Crystal; Symmetry; Functional; Magnetic moment [μB per atom]
Ga2Te5; I4/m; r²SCAN+rVV10; 0.00
ScW3C; P4/mmm; r²SCAN; 0.00
ScTiTaMoC4; P-6m2; r²SCAN; 0.00
LiCaCuSiS4; I-4; r²SCAN; 0.00
CdSnP2; P-4m2; HSE; 0.00
CaMnO3; Pnma; r²SCAN+U; 0.00
Hf3AsSe2; P-62m; r²SCAN+rVV10; 0.00
In2S; P-3m1; HSE; 0.00
TaBeB; P63/mmc; r²SCAN; 0.00
CaCeAs2; R-3m; r²SCAN; 0.00
MgZr2N3; C2/c; GGA-PBEsol; 0.00
Hg(IO3)2; Pca21; r²SCAN+rVV10; 0.00
Zr2WN2; P4/nmm; r²SCAN; 0.00
WTe2; P63/mmc; HSE06+D3; 0.00
GaVO4; C2221; r²SCAN+D4; 0.00
KInSb4; Fdd2; r²SCAN+rVV10; 0.00
AuSi2Sb3; Cc; r²SCAN; 0.00
Pt5SbSe3; P-1; r²SCAN; 0.00
ZnCoS2; Pmc21; r²SCAN+rVV10; 0.00
Hf3RuOs2; P4/mmm; r²SCAN; 0.00
ordered KTe0.5Se0.5; P31m; HSE06+D3; 0.00
Ti3N2Cl2; R-3m; r²SCAN; 0.00
Ca7Bi3O2; Cmmm; rev-vdW-DF2; 0.00
FeAl2(PO4)3; R3c; r²SCAN+U; 0.00
Bi2Mg2Te5; P-3m1; r²SCAN+rVV10; 0.00
BF3; Pm-3m; r²SCAN; 0.00
Cs8In27Sb19; R3; r²SCAN+rVV10; 0.00
KLi2Ba4Ru2H15; P-3m1; r²SCAN; 0.00
Zn2Be3Si5N10; I212121; r²SCAN; 0.00
Sr2Br3F13; P-1; PBE0; 0.00
Ti2N2F; C2/m; r²SCAN; 0.00
Rb14Cu12O13; Pm-3m; r²SCAN+U; 0.00